We ran r²SCAN on Au5Ag3In6Sn2 [#25] and found that its unit-cell edge length a is 3.682 Å, its b-axis length is 8.774 Å and its lattice parameter c is 10.54 Å.